{"formula": "Nb-Ru-Zn compound Nb₃Ru₄Zn", "sg": "P4/mmm", "case": "(1 1 3) surface", "xc": "DFT-r2SCAN", "electron work function [eV]": 4.17}
{"formula": "Mo₅GeB₂(0 0 1) surface", "sg": "I4/mcm", "xc": "DFT-r2SCAN", "r²SCAN adsorption energy E_ads of molecularly adsorbed NH₃ [eV]": -1.13}
{"formula": "TiNbSn", "sg": "Cmcm", "xc": "DFT-r2SCAN", "G [GPa]": 62, "E-modulus [GPa]": 161}
{"formula": "Mn-Ga compound Mn₅Ga", "sg": "Cmmm", "case": "(0 1 0) surface", "xc": "DFT-r2SCAN", "remark": "on the Mn side of (010), next to Mn", "final-state energy for H₂O dissociation onto adjacent sites (r2SCAN) [eV]": -2.02}
{"formula": "calcium yttrium sulfide CaY₂S₄", "sg": "Pnma", "xc": "evGW0", "calculated band-gap energy [eV]": 3.55}
{"formula": "1T-TiS2", "sg": "P-3m1", "xc": "rev-vdW-DF2", "interlayer slip barrier per unit area [meV Å⁻²]": 4.14, "interlayer sliding barrier (at the harder gap if there are two) [meV Å⁻²]": 4.14}
{"formula": "C₂N₂ (dicyanogen)", "sg": "Pa-3", "xc": "r2SCAN+rVV10", "electron density-of-states effective mass [m₀]": 23.56, "density of states effective mass of holes mdh [m₀]": 10.59, "minimum CB to CB+1 separation ΔE_min around the CBM [eV]": 0.00, "minimum directional electron effective mass [m₀]": 6.56, "maximum directional electron effective mass [m₀]": 6.56, "magnitude of the exchange splitting of the conduction band edge [eV]": 0.00}
{"formula": "BiSc6Te3", "sg": "P21/m", "xc": "DFT-r2SCAN", "G [GPa]": 26, "E-modulus [GPa]": 69}
{"formula": "chalcopyrite zinc silicon arsenide", "observed": "band gap = 1.7 eV (chalcopyrite, 300 K, direct)", "xc": "HSE06+D3", "calculated band-gap energy [eV]": 1.70}
{"formula": "tantalum platinum telluride TaPtTe₅", "sg": "Cmcm", "xc": "r2SCAN+rVV10", "formation energy per atom [eV/atom]": -0.39}
{"formula": "Ti-W-Ir compound Ti₄WIr₃", "sg": "I4/mmm", "case": "(1 1 6) surface", "xc": "DFT-r2SCAN", "surface energy γ [J m-2]": 2.62}
{"formula": "zinc titanium nitride ZnTi₄N₃", "sg": "P6₃/mmc", "case": "Coᵢ defect", "xc": "DFT-r2SCAN", "remark": "with the framework broken", "binding energy for single-Co insertion [eV]": 0.12}
{"formula": "Ti6GaSn", "sg": "P-6m2", "case": "(20-21) surface", "xc": "DFT-PBEsol", "surface energy γ [J m-2]": 1.92}
{"formula": "GeAsSe", "sg": "Pnna", "case": "(001) surface", "xc": "RPBE", "RPBE-calculated oxygen adsorption energy ΔE_O* [eV]": 1.70, "adsorption energy of CO calculated with the RPBE functional [eV]": -0.02, "relative adsorption energy Ead(O) − Ead(CO) at the RPBE level [eV]": 1.72}
{"formula": "gadolinium copper oxide Gd₃CuO₆", "sg": "Ia-3", "xc": "r2SCAN+rVV10", "density ρ [g/cm3]": 7.42, "formation energy ΔEcp relative to the most competing phases [meV/atom]": 202, "E_coh [eV/atom]": 6.24}
{"formula": "platinum selenide PtSe", "sg": "P4₂/m", "xc": "r2SCAN+rVV10", "remark": "with spin-orbit coupling", "formation energy ΔEcp relative to the most competing phases [meV/atom]": 43}